At the PW91 level, CoNiCu2Al4 (space group P4/mmm) (1 + 1 superlattice) shows a net magnetic moment of 0.06 μB/atom.